(2,4-dimethylpentadienyl)(ethylcyclopentadienyl)ruthenium adsorbed on a full inhibitor layer of acetic acid (bound by AcOH + OH* → C2H3O2* + H2O; 3.4 per nm²) on amorphous SiO$_{2}$ film surface with an areal OH density of 4.1/nm² (in-plane cell area 1.45 nm²) was studied in optB88-vdW//r2SCAN+rVV10 (remark: not checked against measurements; crowded by its periodic images; one patch of a glass that a learned potential made; the slab has a lower form), where its energy change on adsorption of the intact molecule (negative if bound) equals -1.05 eV.